Relaxed structures from a DFT study of the aqueous cleavage of the In-P bond of InCl2(H2O)-PH2 (a cluster model of InP) by H3PO4; 3 further explicit waters

They can include metastable forms and fragments. Learned potentials proposed many of the starting structures.

An intermediate (2 Cl, 13 H, 1 In, 8 O and 2 P atoms, singlet), relaxed in B3LYP-D4 in a continuum of water:
26
pbc="F F F"
O 0.482 1.039 -4.584
In 0.336 0.156 -2.396
Cl -1.75 -0.965 -3.12
Cl 2.092 -1.464 -2.838
P 0.524 2.278 -1.085
O -1.951 0.159 0.809
P -1.311 -1.265 0.674
O -1.09 -1.967 1.961
O 0.003 -1.112 -0.191
O -2.305 -2.055 -0.257
O 0.73 -0.484 3.404
O 2.131 -0.71 1.09
O -0.7 1.673 2.484
H 0.682 0.399 -5.289
H 1.173 1.72 -4.651
H 0.602 3.083 -2.256
H -0.887 2.406 -0.972
H -1.48 0.789 1.467
H -2.286 -1.775 -1.206
H 0.898 -0.971 0.339
H 0.06 -1.135 3.088
H 0.958 -0.733 4.313
H 1.81 -0.632 2.023
H 2.714 -1.485 1.076
H -1.292 2.043 3.158
H -0.145 1.007 2.96
